DFT results

1. monoclinic hafnium oxide, O vacancy adjacent to In replacing Hf, charge -2, spin 1/2, on the O site with 3 Hf at a mean 2.08 Å, about C1 symmetry, nucleus: Hf with 7 O at 2.04 to 2.26 Å, 3.57 Å from the atom with the most spin: r²SCAN on HSE06 geometries (remark: hardly checked against measurements for such a metal; the orbital term is left out, and may be large; the isotropic part lacks core polarization) ¹⁷⁷Hf Fermi contact hyperfine interaction 8.46 MHz, b(¹⁷⁷Hf) in A∥ = a + 2b -0.33 MHz